Crystal, Space group, Theory, Formation energy [eV per atom]
Th5NiBi3, "P63/mcm, #193", DFT (r2SCAN), -0.6
ErInTe2, R-3m, r2SCAN+rVV10, -1.1
Hf2Ti3C4, "C2/m, #12", DFT (r2SCAN), -0.9
full-Heusler MgPd2Sb, -, DFT (r2SCAN), -0.6
ZrTa2C3, "Immm, #71", DFT (r2SCAN), -0.8
Ba24Cr7O44(SO4), "Cm, #8", DFT (r2SCAN), -2.6
In2TeSe2, I41md, DFT (r2SCAN), -0.6
BaLa7Ti8Sb8O48, "C2, #5", r2SCANh, -2.8
Cu16Hg7MnGe8S32, "Cm, #8", DFT (r2SCAN), -0.4
Ca2Ga2Se2S3, "P-3m1, #164", r2SCAN+rVV10, -1.5
Ca2CdSbP, "Cmc21, #36", DFT (r2SCAN), -1.0
Zn3Ni3(AsO4)4, "P21/c, #14", r2SCAN+U, -1.5
Dy4HgSe2, "I4/mmm, #139", r2SCAN+rVV10, -1.3
BaYTl2, "P4/mmm, #123", r2SCAN+rVV10, -0.5
Sc23MoSe24S24, P1, DFT (r2SCAN), -1.6
Rh10GeAs4, "R-3m, #166", DFT (r2SCAN), -0.5
Zr3PSe3, P21/m, DFT (r2SCAN), -1.6
Sr2Zn3O5, Amm2, HSEsol, -2.0
Au2GaTe3, "Cc, #9", DFT (r2SCAN), -0.2
Sr2GaNbO6, I4/m, r2SCAN+rVV10, -3.0
Pd6Ag2S, "Fm-3m, #225", hybrid DFT (HSE06), -0.2
alpha-TiAu, -, DFT (r2SCAN), -0.5
CsTl2NbS4, "I-42m, #121", r2SCAN+rVV10, -1.0
CaZn15V16O48, P1, hybrid DFT (HSE06), -2.2
Mg14CdZnO16, "P4/mmm, #123", hybrid DFT (HSE06), -2.6
Zr4Cu3, I4/mmm, DFT (r2SCAN), -0.1
YCoNi, "Imma, #74", DFT (r2SCAN), -0.2
Te2O5, "P21, #4", DFT (r2SCAN), -1.0
Zn2SnGeN4, "Pmn21, #31", DFT (r2SCAN), -0.2
CaNbO4, "P-1, #2", r2SCAN+rVV10, -2.9
Ag4In3, "I4/mmm, #139", DFT (r2SCAN), 0.0
Sc4Sb3, "I-43d, #220", r2SCAN+rVV10, -1.0